Calculated properties

When the (0 1 0) facet of FeGeOS (space group P2_12_12_1, orthorhombic) (slab thickness = 3.6 Å) is calculated with GGA-PBEsol, the CBM depth below vacuum is 4.5 eV. We ran HISS on the (0 0 1) facet of YGaF6 (yttrium gallium fluoride) (space group Fm-3m, cubic) (slab thickness = 4.1 Å) and found that its CBM depth below vacuum is 3.2 eV. We ran DFT-LDA on a two-dimensional (2D) nanosheet of Si2Se and found that its CBM depth below vacuum is 4.9 eV. When the (1 1 0) facet of Cd2OTe (space group I-42d, tetragonal) (slab thickness = 6.1 Å) is calculated with r²SCAN+rVV10, the CBM depth below vacuum is 4.3 eV.